First-principles data

The recoil ejection of SiCl from the surface of Si0.5Ge0.5(100)-(2×1), with one H on each dimer atom, then modified (added HCl: 0.8 per nm²) (kick along the outward normal to the group SiCl as a whole, which has 1 Si-Si and 2 Si-Ge bonds to the surface and whose Si lies 1.93 Å below the highest atom, 1.22 nm² cell at 0 K, one trajectory after a recoil of 8.763 eV) was studied in r2SCAN molecular dynamics, where its peak restoring force on the SiCl group equals 4.32 eV/Å, its outward normal displacement Δz of SiCl at the force maximum equals 1.08 Å, its angle between the SiCl velocity and the surface normal at the moment of escape equals 34 °, its translational kinetic energy of SiCl parallel to the surface at the moment of escape equals 0.30 eV, its kinetic energy of SiCl in its center-of-mass frame as it clears the surface equals 0.45 eV and its E_kin of the slab at the instant the ejected SiCl clears the surface equals 0.73 eV.
The recoil ejection of SiCl from the surface of dimerized Si(100) (2×1) with a single Cl chemisorbed on every dimer atom (kick 25° from the outward normal at a random open azimuth to the group SiCl as a whole, which has 3 Si-Si bonds to the surface and whose Si lies 1.94 Å below the highest atom, 1.18 nm² cell at 0 K, one trajectory after a recoil of 9.442 eV) was studied in r2SCAN molecular dynamics, where its peak restoring force on the SiCl group equals 4.50 eV/Å, its outward normal displacement Δz of SiCl at the force maximum equals 0.990 Å, its angle between the SiCl velocity and the surface normal at the moment of escape equals 39 °, its translational kinetic energy of SiCl parallel to the surface at the moment of escape equals 0.35 eV, its kinetic energy of SiCl in its center-of-mass frame as it clears the surface equals 0.52 eV and its E_kin of the slab at the instant the ejected SiCl clears the surface equals 0.75 eV.